When the surface reaction MoO<sub>2</sub>(CH<sub>3</sub>)I_ads → MoO<sub>2</sub>I_ads + CH<sub>3</sub>_ads over Mo(111) is calculated with rev-vdW-DF2 (remark: this method missed its lab check), the activation barrier from the adsorbed reactant is 0.04 eV. We ran r2SCAN + a Boltzmann size-effect model on Ni<sub>3</sub>Sn<sub>4</sub> in C2/m, #12 (J ∥ [01-1] on (011), single crystal, Fuchs-Sondheimer-type diffuse surfaces with p = 0) (remark: not checked against measurements; its bulk resistivity comes from a calculation that missed its lab check) and found that its thin-film resistivity at 295 K (5 nm thick) is 30.4 μΩ cm, its thin-film resistivity at 295 K (10 nm thick) is 21.2 μΩ cm and its thin-film resistivity at 295 K (20 nm thick) is 16.4 μΩ cm.